First-principles data

[CCSD(T)//ωB97X-D3(BJ)] vapor-phase conversion of Ru(CO)3 into RuHF(CO)3 via HF oxidative addition (remark: the same calculation in ωB97M-V missed its lab check on transition metals' reaction enthalpies): heat of reaction ΔH at 298 K = -136.2 kJ mol⁻¹
[PW6B95-D3(BJ)//ωB97X-D3(BJ)] gas-phase oxidative addition of SiH2Cl2 to the Rh amidinate Rh(Me-amd)(CO) to give Rh(Me-amd)(SiH2Cl)Cl(CO), Me-amd: N,N'-dimethylacetamidinate (remark: the same calculation in ωB97M-V missed its lab check on transition metals' reaction enthalpies): heat of reaction ΔH at 298 K = -135.9 kJ mol⁻¹
[ωB97M-V//ωB97X-D3(BJ)] protolytic elimination of CH4 from Pt(CH3)I(CO)2 + HI to form PtI2(CO)2 in the gas phase (remark: this method missed its lab check on transition metals' reaction enthalpies): heat of reaction ΔH at 298 K = -122.3 kJ mol⁻¹, ΔGr at 1 bar and 100 °C = -114.0 kJ mol⁻¹, ΔGr at 1 bar and 200 °C = -111.2 kJ mol⁻¹, ΔGr at 1 bar and 300 °C = -108.1 kJ mol⁻¹, ΔGr at 1 bar and 400 °C = -104.8 kJ mol⁻¹
[r2SCAN-D4//ωB97X-D3(BJ)] abstraction reaction MoBr4 + SiCl3 → MoBr3 + SiBrCl3 in the gas phase (remark: the same calculation in ωB97M-V missed its lab check on transition metals' reaction enthalpies): heat of reaction ΔH at 298 K = -73.7 kJ mol⁻¹
[r2SCAN-D4//ωB97X-D3(BJ)] gas-phase oxidative addition MoHCp(CO)2 + Si2H6 → MoH(SiH3)2Cp(CO)2 (remark: the same calculation in ωB97M-V missed its lab check on transition metals' reaction enthalpies): heat of reaction ΔH at 298 K = -155.2 kJ mol⁻¹
[ωB97M-V//ωB97X-D3(BJ)] the gas-phase silylation SiH2I2 + Si2Cl6 → SiH2ISiCl3 + SiCl3I (remark: not checked against measurements): heat of reaction ΔH at 298 K = 2.1 kJ mol⁻¹, ΔGr at 1 bar and 100 °C = -3.2 kJ mol⁻¹, ΔGr at 1 bar and 200 °C = -5.0 kJ mol⁻¹, ΔGr at 1 bar and 300 °C = -6.9 kJ mol⁻¹, ΔGr at 1 bar and 400 °C = -8.8 kJ mol⁻¹
[PBE0-D3(BJ)//ωB97X-D3(BJ)] the gas-phase silylation Ta(CH3)3Cl2 + Si2H6 → Ta(SiH3)(CH3)2Cl2 + SiH3CH3 (remark: not checked against measurements): heat of reaction ΔH at 298 K = -2.6 kJ mol⁻¹
[PBE0-D3(BJ)//ωB97X-D3(BJ)] insertion reaction AlH(CH3)2 + SiHCl → Al(SiH2Cl)(CH3)2 in the gas phase: heat of reaction ΔH at 298 K = -206.6 kJ mol⁻¹
[PBE0-D3(BJ)//ωB97X-D3(BJ)] gas-phase exchange BH(CH3)2 + BH3 = 2 BH2CH3 (remark: not checked against measurements): heat of reaction ΔH at 298 K = -1.5 kJ mol⁻¹
[ωB97M-V//ωB97X-D3(BJ)] the gas-phase ligand exchange TiH2F2 + BH3 → TiH3F + BH2F (remark: not checked against measurements): heat of reaction ΔH at 298 K = 80.3 kJ mol⁻¹, ΔGr at 1 bar and 100 °C = 77.0 kJ mol⁻¹, ΔGr at 1 bar and 200 °C = 76.2 kJ mol⁻¹, ΔGr at 1 bar and 300 °C = 75.4 kJ mol⁻¹, ΔGr at 1 bar and 400 °C = 74.6 kJ mol⁻¹
[ωB97M-V//ωB97X-D3(BJ)] gas-phase reaction MoH2Cp2 + Si(NH2)(OSiH3)3 → MoH2(NH2)Cp + Si(OSiH3)3(cyclo[CHCHCHCHCH]), second reactant: a molecular model of an amino group on oxide; surface modeled: silicon oxynitride (remark: not checked against measurements): heat of reaction ΔH at 298 K = 252.8 kJ mol⁻¹, ΔGr at 1 bar and 100 °C = 244.1 kJ mol⁻¹, ΔGr at 1 bar and 200 °C = 241.4 kJ mol⁻¹, ΔGr at 1 bar and 300 °C = 238.6 kJ mol⁻¹, ΔGr at 1 bar and 400 °C = 235.6 kJ mol⁻¹
[ωB97M-V//ωB97X-D3(BJ)] gas-phase protolysis ScCp3 + CH3OH → Sc(CH3O)Cp2 + CpH (remark: this method missed its lab check on transition metals' reaction enthalpies): heat of reaction ΔH at 298 K = -43.9 kJ mol⁻¹, ΔGr at 1 bar and 100 °C = -58.2 kJ mol⁻¹, ΔGr at 1 bar and 200 °C = -61.3 kJ mol⁻¹, ΔGr at 1 bar and 300 °C = -64.2 kJ mol⁻¹, ΔGr at 1 bar and 400 °C = -67.0 kJ mol⁻¹
[ωB97M-V//ωB97X-D3(BJ)] reaction of Ru(cymene)(chd) with OH in the gas phase to form Ru(cyclo[C(CH(CH2)(CH3))CHCHC(CH3)CHCH])(chd) + H2O, chd: 1,3-cyclohexadiene, cymene: p-cymene (remark: this method missed its lab check on transition metals' reaction enthalpies): heat of reaction ΔH at 298 K = -66.3 kJ mol⁻¹, ΔGr at 1 bar and 100 °C = -71.8 kJ mol⁻¹, ΔGr at 1 bar and 200 °C = -73.5 kJ mol⁻¹, ΔGr at 1 bar and 300 °C = -75.2 kJ mol⁻¹, ΔGr at 1 bar and 400 °C = -77.1 kJ mol⁻¹
[r2SCAN-D4//ωB97X-D3(BJ)] insertion reaction WCl5 + SiHCl → W(SiHCl2)Cl4 in the gas phase (remark: the same calculation in ωB97M-V missed its lab check on transition metals' reaction enthalpies; strong spin-orbit coupling is left out; the bond is only partly broken in the product): heat of reaction ΔH at 298 K = -221.0 kJ mol⁻¹
[r2SCAN-D4//ωB97X-D3(BJ)] insertion reaction ZrCl4 + SiHCl → Zr(SiHCl2)Cl3 in the gas phase (remark: the same calculation in ωB97M-V missed its lab check on transition metals' reaction enthalpies; the bond is only partly broken in the product): heat of reaction ΔH at 298 K = -105.8 kJ mol⁻¹
[PW6B95-D3(BJ)//ωB97X-D3(BJ)] gas-phase ligand-exchange reaction CoCl2 + SiH(CH3)3 → CoHCl + SiCl(CH3)3 (remark: not checked against measurements): heat of reaction ΔH at 298 K = 43.8 kJ mol⁻¹
[PW6B95-D3(BJ)//ωB97X-D3(BJ)] gas-phase oxidative addition RhCp(CO) + GeH4 → RhH(GeH3)Cp(CO) (remark: the same calculation in ωB97M-V missed its lab check on transition metals' reaction enthalpies): heat of reaction ΔH at 298 K = -194.7 kJ mol⁻¹
[PW6B95-D3(BJ)//ωB97X-D3(BJ)] the gas-phase oxidative addition Rh(Me-amd)(CO)2 + HBr → RhH(Me-amd)Br(CO)2, Me-amd: N,N'-dimethylacetamidinate (remark: the same calculation in ωB97M-V missed its lab check on transition metals' reaction enthalpies; the path may end in a higher isomer of the product): heat of reaction ΔH at 298 K = -36.8 kJ mol⁻¹
[PBE0-D3(BJ)//ωB97X-D3(BJ)] the gas-phase silylation MoO2I2 + Si2Cl6 → MoO2(SiCl3)I + SiCl3I (remark: not checked against measurements; a species has a lower, rearranged form): heat of reaction ΔH at 298 K = 50.3 kJ mol⁻¹
[r2SCAN-D4//ωB97X-D3(BJ)] gas-phase protolysis Ir(acac)(CO)2 + CH3CH(CH3)OH → Ir(CH3CH(CH3)O)(CO)2 + Hacac, Hacac: acetylacetone (enol), acac: acetylacetonate (remark: the same calculation in ωB97M-V missed its lab check on transition metals' reaction enthalpies): heat of reaction ΔH at 298 K = 126.2 kJ mol⁻¹
[r2SCAN-D4//ωB97X-D3(BJ)] the gas-phase ligand exchange Co(tmeda)Cl2 + SiH2I2 → Co(tmeda)ClI + SiH2ClI, tmeda: tetramethylethylenediamine (remark: not checked against measurements): heat of reaction ΔH at 298 K = -28.8 kJ mol⁻¹
[CCSD(T)//ωB97X-D3(BJ)] insertion reaction ZrCl4 + GeH2 → Zr(GeH2Cl)Cl3 in the gas phase (remark: the same calculation in ωB97M-V missed its lab check on transition metals' reaction enthalpies; the bond is only partly broken in the product): heat of reaction ΔH at 298 K = -94.1 kJ mol⁻¹
[ωB97M-V//ωB97X-D3(BJ)] gas-phase abstraction reaction of H atoms with CoH(PF3)4 to give Co(PF3)4 and H2 (remark: this method missed its lab check on transition metals' reaction enthalpies): heat of reaction ΔH at 298 K = -150.4 kJ mol⁻¹, ΔGr at 1 bar and 100 °C = -164.5 kJ mol⁻¹, ΔGr at 1 bar and 200 °C = -168.1 kJ mol⁻¹, ΔGr at 1 bar and 300 °C = -171.5 kJ mol⁻¹, ΔGr at 1 bar and 400 °C = -174.9 kJ mol⁻¹
[r2SCAN-D4//ωB97X-D3(BJ)] insertion reaction MoOCl4 + SiHCl → MoO(SiHCl2)Cl3 in the gas phase (remark: the same calculation in ωB97M-V missed its lab check on transition metals' reaction enthalpies): heat of reaction ΔH at 298 K = -250.5 kJ mol⁻¹